Simulation summary

With r2SCAN+rVV10, we obtain for the band of the O-H stretch of hydrogen-bonded OH bonded to Si (the lower in wavenumber of 2 such; one mode per cell) at the reacting site after the step Ge-O-H* + Hf(NMe2)4 → Ge-O-Hf(NMe2)3* + HNMe2 (earlier: GeCl4 binds at O-H and loses Cl as HCl, then H2O replaces the grafted group's Cl with OH, releasing HCl (three times)) on alpha-cristobalite SiO2 (101) surface carrying 4.9 × 10¹⁴ single silanols/cm² (1.6 nm² cell) (remark: not checked against measurements; the product may have lower forms) an infrared intensity (per cell, field normal to the surface) of 160 km/mol. With PBEsol, we obtain for the band of the Si-Si stretch of SiH3 bonded to Si (mixed with the motion of the slab's own bonds; one mode per cell) at the reacting site after the step SiH3CH3(g) → SiH3* + CH3* (at the two atoms of one dimer (bare Si and bare Si)) on Si(001)-2×1 with all other surface sites capped by H (2.4 nm² cell) (remark: not checked against measurements; the product may have lower forms; rough, from few k-points) an infrared intensity (per cell, summed over both in-plane directions) of 2.4 km/mol.